Simulation summary

Q: What does DFT-LDA give for CaCdBr2 (space group R-3m)?
A: The single-crystal elastic constant C44 is -1.21 GPa.

Task: estimate the PET-MAD-S 1.6 (machine-learned potential) result for HfAgZn (space group P4/nmm).
Answer: frequency of the lowest Γ-point optical mode (negative values denote imaginary frequencies) 65.80 cm^-1